formula	space group	case	functional	net spin magnetic moment per cell [Bohr magnetons]	maximum site-projected spin moment [Bohr magnetons]
ZnO$_2$	Pa-3, #205	aluminum at the zinc position, substituted fraction x = 1/16	PBEsol	1	0.054